First-principles data

iron sesquisulfide [R-3c, #167] / r2SCAN+rVV10 / calculated smallest direct band-gap energy E_g,dir: 0.49 eV
Sr2Ti2RuN5 [Immm], (001) surface / r2SCAN / WF: 4.3 eV
Mo3Ge2 [P63/mmc] / the learned potential PET-MAD, at its own relaxed structure and not DFT's / equilibrium volume predicted by a machine-learned interatomic potential: 15.19 Å³/atom / MLIP formation energy (MLIP-relaxed structures): 0.033 eV/atom / ΔE_MLIP vs. competing phases (all phases MLIP-relaxed): 179 meV per atom
potassium manganese chloride [Pnma, #62] / r2SCAN+U+rVV10 / calculated band-gap energy: 4.6 eV